Simulation summary

We ran transition-state theory on r2SCAN+rVV10 on the reaction O-H* + Ru(tmm)(CO)3 → O-Ru(CO)3(tmm·H)* (Ru(tmm)(CO)3 = tricarbonyl(trimethylenemethane)ruthenium) at a full inhibitor layer of HCOOH (bound by HCOOH + OH* → CHO2* + H2O; 1.4 per nm²), less one molecule per cell, on amorphous SiO2 with a methylated surface, used as a model of SiOCH, having 2.8 Si-CH3 and 1.4 OH per square nanometer (in-plane cell area 1.45 nm², pressure of the gas 10 Pa) (remark: not checked against measurements; one patch of a glass that a learned potential made; the slab may have a lower form; with estimated vibrations) and found that its log₁₀ of the Arrhenius prefactor for the surface reaction starting from the adsorbed state, in s⁻¹, at 250 °C is 13.1 and its log10[k(250 °C)/s⁻¹] for the adsorbed precursor state reacting is -11.7.

We ran transition-state theory on r2SCAN+rVV10 on the reaction Ru(tmm)(CO)3 → Ru(tmm)(CO)2* + CO* (Ru(tmm)(CO)3 = tricarbonyl(trimethylenemethane)ruthenium) at a full inhibitor layer of pyridine (bound by pyridine → C5H4N* + ½ H2; 4.7 per nm²) on pristine W(110) (in-plane cell area 1.48 nm², pressure of the gas 10 Pa) (remark: not checked against measurements; a higher saddle may lie on the way; an unconfirmed saddle; the inhibitors move aside, over an unknown barrier; with estimated vibrations) and found that its log₁₀ of the Arrhenius prefactor for the surface reaction starting from the adsorbed state, in s⁻¹, at 250 °C is 10.4 and its log10[k(250 °C)/s⁻¹] for the adsorbed precursor state reacting is -13.4.

When the reaction Mo(cht)(CO)3 → MoC10H8O3* (in which its C bonds to the surface's N; Mo(cht)(CO)3 = tricarbonyl(cycloheptatriene)molybdenum) on clean (100) surface of TiN (in-plane cell area 1.16 nm², pressure of the gas 10 Pa) is calculated with transition-state theory on r2SCAN+rVV10 (remark: this method missed its lab check on sticking probabilities; the adsorbed molecule has a nearly broken bond; with estimated vibrations), the log₁₀ of the Arrhenius prefactor for the surface reaction starting from the adsorbed state, in s⁻¹, at 250 °C is 12.5 and the log10[k(250 °C)/s⁻¹] for the adsorbed precursor state reacting is 0.2.

When the reaction HfCp(NMe2)3 → C11H22HfN3* + H* (by C-H scission; HfCp(NMe2)3 = (cyclopentadienyl)tris(dimethylamido)hafnium) at a full inhibitor layer of acetylacetone (enol) (bound by Hacac → C5H7O2* + ½ H2; 2.5 per nm²) on pristine Ru(0001) (in-plane cell area 1.57 nm², pressure of the gas 10 Pa) is calculated with transition-state theory on r2SCAN+rVV10 (remark: not checked against measurements; the inhibitors move aside, over an unknown barrier; with estimated vibrations), the log₁₀ of the Arrhenius prefactor for the surface reaction starting from the adsorbed state, in s⁻¹, at 250 °C is 8.4 and the log10[k(250 °C)/s⁻¹] for the adsorbed precursor state reacting is -4.8.

When the reaction RuCpEt(CO)2 → RuC9H10O2* (in which the surface's Si-N bond parts; RuCpEt(CO)2 = dicarbonyl(cyclopentadienyl)(ethyl)ruthenium) at a full inhibitor layer of acetylacetone (enol) (bound by Hacac + NH2* → C5H7O2* + NH3; 3.4 per nm²) on a-Si3N4 surface bearing 4.3 NH2 groups and 4.3 NH groups per nm² (in-plane cell area 1.16 nm², pressure of the gas 10 Pa) is calculated with transition-state theory on r2SCAN+rVV10 (remark: not checked against measurements; from a constrained structure, not a true saddle; its edge-sharing tetrahedra may be unusually reactive; one patch of a glass that a learned potential made; the slab has a lower form; with estimated vibrations), the log₁₀ of the Arrhenius prefactor for the surface reaction starting from the adsorbed state, in s⁻¹, at 250 °C is 11.4 and the log10[k(250 °C)/s⁻¹] for the adsorbed precursor state reacting is -40.2.

We ran transition-state theory on r2SCAN+rVV10 on the reaction MoCl5 → MoCl4* + Cl* at a full inhibitor layer of phenol (bound by phenol + OH* → C6H5O* + H2O; 3.6 per nm²), less one molecule per cell, on amorphous Al2O3 with 7.2 OH per nm² (1.11 nm² cell, gas at 10 Pa) (remark: not checked against measurements; from a constrained structure, not a true saddle; one patch of a glass that a learned potential made; the slab has a lower form; with estimated vibrations) and found that its log₁₀ of the Arrhenius prefactor for the surface reaction starting from the adsorbed state, in s⁻¹, at 400 °C is 11.4 and its log10[k(400 °C)/s⁻¹] for the adsorbed precursor state reacting is 0.6.

We ran transition-state theory on r2SCAN+rVV10 on the reaction MoO2Cl2 → MoO2Cl* + Cl* at a full inhibitor layer of butylphosphonic acid (bound by BuPO3H2 + OH* → PC4H10O3* + H2O; 3.3 per nm²) on amorphous HfO2 with 6.7 OH per 100 Å² of surface (in-plane cell area 1.19 nm², pressure of the gas 10 Pa) (remark: not checked against measurements; an unconfirmed saddle; one patch of a glass that a learned potential made; with estimated vibrations) and found that its log₁₀ of the Arrhenius prefactor for the surface reaction starting from the adsorbed state, in s⁻¹, at 400 °C is 13.1 and its log10[k(400 °C)/s⁻¹] for the adsorbed precursor state reacting is 7.9.